First-principles data

Task: estimate the r2SCAN result for PbPt2O4 [Pnma, #62].
Answer: magnetic moment per atom 0.0 μB/atom

Task: estimate the HSE06 result for AgAsSe2 [R-3m, #166].
Answer: calculated band gap 0.4 eV
When AgAsSe2 (rocksalt (B1), Fm-3m) is measured, the band gap is 0.9 eV.

Q: What does r2SCAN give for MgThO3 [Pnma, #62]?
A: The static εr is 28.

Q: What does anisotropic Eliashberg theory in r2SCAN give for LaGa2 [P6/mmm, #191]?
A: The superconducting transition temperature from anisotropic Eliashberg theory with the r2SCAN functional is 2.6 K.

Task: estimate the r2SCAN result for NiPtIn2Sn2 [P-4m2, #115].
Answer: solar absorption efficiency of a flat surface 35 %, negative of the ratio of the real to the imaginary part of the permittivity at 633 nm 0.00, reflectance at 633 nm 49 %, T_vis (daylight, 10 nm thick film) 18 %, reflectance contrast between polarisations at 633 nm 1 points and imaginary part of the interband dielectric function averaged over 800–2500 nm 23.3

Q: What does HSE06 give for CsNbOF4 [P4, #75]?
A: The calculated direct gap Eg^dir is 6.49 eV.

Task: estimate the r2SCAN+rVV10 result for K2BH4 [P3m1, #156].
Answer: magnetic moment per atom 0.0 μB/atom

Q: What does HSE06 give for Li2TlYO4 [I-4m2, #119]?
A: The calculated direct gap Eg^dir is 2.87 eV.

Q: What does PBE give for HfMnB4 [Cmmm, #65]?
A: The maximum local magnetic moment is 0.67 μB, the saturation magnetization is 0.00 T, the spin polarization ratio at the Fermi energy (absolute value) is 0.0 % and the min(E_non-FM) − EFM is -16 meV per magnetic atom.

Task: estimate the r2SCAN+rVV10 result for Na2MgP [P4/nmm, #129].
Answer: calculated band gap 0.0 eV

Task: estimate the strained cells' stresses (r2SCAN+rVV10) result for SrH2 [Fm-3m] (temperature: 300, carriers: holes, doping: 19).
Answer: AMSET input longitudinal modulus 74 GPa

Q: What does time-dependent LDA give for selenium(IV) chloride [I4_1/amd, #141]?
A: The energy loss at the strongest EEL peak by time-dependent density functional theory is 19.9 eV.